Computed values

Compound; Symmetry; Theory; Mean Ta–neighbor distance (10 nearest neighbors) [Å]
TaWGeSi3; Cm; r2SCAN; 2.694